With RPBE + transition-state theory with a kT/h prefactor, we obtain for a Si dangling bond (backed by two Si and one Ge, a centre of the Pb family) near the interface of Si0.75Ge0.25(001)/SiO2 interface with Si0.75Ge0.25 pseudomorphically strained to Si (0.9 Å into the Si0.75Ge0.25 from interface 1, total charge 0, reaction: Si• + H2 → Si-H + H) (remark: one path at one site in one model; the released atom ends up bonded, not free; the same calculation in HSE06 missed its lab check) a log10 of the zero-point-corrected forward rate per second (at 125 °C) of -1.4 and a log10 of the zero-point-corrected forward rate per second (at 400 °C) of 4.7.